DFT results

[r2SCAN+rVV10] amorphous GaF3, reaction Ga(C2H5)2* + F* → Ga vacancy + GaF(C2H5)2(g) at a top Ga atom (originally bonded to 5 F), 1.39 nm² cell (remark: not checked against measurements; a state may be metastable; one site of one small amorphous model): desorption energy (E_des) of the etch product = 2.60 eV
[RPBE//r2SCAN+rVV10] fluorinated monoclinic HfO2(-111), with 18.3 F per nm², reaction Hf(hfac)2* + 2 F* → Hf vacancy + HfF2(hfac)2(g) at a top Hf atom (originally bonded to 6 F; already out on the surface, 6.3 Å from its lattice site), in a rebuilt form of the surface, 1.31 nm² cell (remark: not checked against measurements; crowded by its periodic images; the surface has many rebuilt forms, and lower ones may exist; the surface is metastable, as it has a lower form): desorption energy (E_des) of the etch product = -0.05 eV
[r2SCAN+rVV10] β-ZrF4(100) decorated with a single ZrF4 unit, reaction Zr(OiPr)2* + 2 F* → ZrF2(OiPr)2(g) at the added Zr atom (originally bonded to 6 F), in-plane supercell area: 1.54 nm2 (remark: not checked against measurements; a state may be metastable): desorption energy (E_des) of the etch product = 2.80 eV
[HSE06-D3(BJ)//r2SCAN+rVV10] LaCl3(10-10) slab, reaction La(HCOO)3* → La vacancy + La(HCOO)3(g) at a top La atom (originally bonded to 8 Cl), in-plane supercell area: 1.96 nm2 (remark: not checked against measurements): desorption energy (E_des) of the etch product = 4.99 eV
[HSE06-D3(BJ)//r2SCAN+rVV10] (01-12) face of α-AlF3 after addition of one AlF3 formula unit, reaction Al(OiPr)2* + F* → AlF(OiPr)2(g) at the added Al atom (originally bonded to 5 F), in-plane supercell area: 1.92 nm2 (remark: not checked against measurements): desorption energy (E_des) of the etch product = 4.35 eV